PBEsol predicts that Ga$_3$AsPN in P2$_1$, monoclinic has a ΔE$_{mix}$ vs. Cmc21 Ga$_3$P$_2$N and Cmc21 Ga$_3$As$_2$N of 2.521 meV/atom.